Computed values

Compound; System; Method; Remark; Copper vacancy formation energy [eV]; Energy required to form a Cu self-interstitial [eV]
Cu self-diffusion along the coincidence interface of Cu(111) with Si-terminated 3C-SiC(111); domain-matched at 13:9 surface unit cells, 13.9° twist, SiC carrying strains of -1.4% and -1.4%; r²SCAN; "this method missed its lab check; an idealized interface"; 0.97; 2.22